Crystal  Space group  Method  Bulk elastic modulus [GPa]  observed
Cd₈SSe₄Te₃  R3m  PET-OMat-S (machine-learned potential)  40  -
zincblende gallium antimonide  F4̄3m  DFT-PBE  44  bulk modulus 56.5 GPa
ordered Si₀.₈₇₅Ge₀.₁₂₅  P4̄3m  GFN1-xTB (tight binding)  82  -
AsCdPSn  R3m  PET-OMat-S (machine-learned potential)  46  -
yttrium tantalum niobium oxide (Y₂TaNbO₈)  C2  SevenNet-l3i5 (machine-learned potential)  138  -
platinum nickel silicide (PtNiSi)  I4̄m2  DFT-PBE  188  -
rocksalt titanium monocarbide  -  r2SCAN+rVV10  267  bulk modulus 240 GPa
ordered In₀.₇₅Ga₀.₂₅Sb  P4̄3m  PET-OMat-S+D3(BJ) (machine-learned potential)  44  -